Calculated properties

c-elemental silicon, Nᵢ-S_Si complex, charge 0, spin 1/2, about Cs symmetry, nucleus: Si with 4 Si at 2.36 to 2.37 Å, 5.91 Å from the atom with the most spin, mean of 2 alike / r2SCAN on HSE06 geometries (remark: the cell is far too small for this state; the isotropic part lacks core polarization) / isotropic hyperfine constant a(²⁹Si): -19.8 MHz / anisotropic ²⁹Si hyperfine constant b (A∥ = a + 2b): -0.65 MHz
4H-SiC (space group P63mc), S on C's site next to interstitial O, 4H polytype, charge +1, spin 1/2, on the quasi-cubic site of C, about C1 symmetry, nucleus: Si with 4 C at 1.81 to 1.89 Å, 1.81 Å from the atom with the most spin / PBEsol on HSE06 geometries (remark: this charge is never the stable one; the isotropic part lacks core polarization) / isotropic hyperfine constant a(²⁹Si): 21.3 MHz / anisotropic ²⁹Si hyperfine constant b (A∥ = a + 2b): -1.03 MHz